DFT results

Task: estimate the DFT (PBEsol) result for monoclinic RuVTe3 [P2_1/m] (compare: mixture).
Answer: PBEsol band gap 0.00 eV

Q: What does DFT (PBEsol) give for B2 AuZn (compare: structure)?
A: The PBEsol band gap is 0.00 eV.
Measurements on it find a band gap of 0 eV (CsCl type, a metal, no gap).

Q: What does DFT (PBEsol) give for rhombohedral La2Th2C3 [R-3m] (compare: elements)?
A: The PBEsol band gap is 0.00 eV.

Q: What does DFT (PBEsol) give for orthorhombic Sc3RhSi3 [Pnma] (compare: mixture)?
A: The PBEsol band gap is 0.00 eV.

Q: What does DFT (PBEsol) give for orthorhombic NbNiB3 [Cmcm] (compare: mixture)?
A: The PBEsol band gap is 0.00 eV.

Task: estimate the DFT (PBEsol) result for cubic MgHf3N4 [Pm-3m] (compare: mixture).
Answer: PBEsol band gap 0.00 eV

Task: estimate the DFT (PBEsol) result for tetragonal Zr3GeO8 [I-42m] (compare: mixture).
Answer: PBEsol band gap 4.06 eV

Q: What does DFT (PBEsol) give for tetragonal ScNi4Ge2 [P4_2/mnm] (compare: elements)?
A: The PBEsol band gap is 0.00 eV.